According to r²SCAN ΔSCF, an O atom (neighbours Ga at 1.91 Å (which has 4 O), Ga at 1.92 Å (4 O), Ga at 1.95 Å (5 O); 1.63 Å from the defect) at an O vacancy (charge +2; the missing O was bonded to 2 Ga and 1 Zn; nearest metals Ga at 1.8 Å, Zn at 2.4 Å, Ga at 2.5 Å, Ga at 3.2 Å and Ga at 3.5 Å) in Ga-Zn-O in the amorphous phase (Ga:Zn at. ratio 5:1) (remark: not checked against measurements; a learned potential made the glass; without the cell's charged background, about 0.2 eV higher per unit of positive charge) has a XPS chemical shift ΔEb of the O 1s level relative to its mean in the defect-free film of 0.50 eV.

At the r²SCAN ΔSCF level, an O atom (neighbours Ga at 1.87 Å (which has 5 O), Ga at 1.92 Å (4 O), In at 2.33 Å (6 O), In at 2.45 Å (6 O); 1.84 Å from the defect) at an O vacancy (charge +2; the missing O was bonded to 3 In and 1 Ga; nearest metals In at 2.1 Å, Ga at 2.4 Å, In at 2.5 Å, In at 2.7 Å and Ga at 3.3 Å) in In-Ga-O in the amorphous phase (In:Ga at. ratio 3:1) (remark: not checked against measurements; a learned potential made the glass; without the cell's charged background, about 0.2 eV higher per unit of positive charge) shows a XPS chemical shift ΔEb of the O 1s level relative to its mean in the defect-free film of 0.55 eV.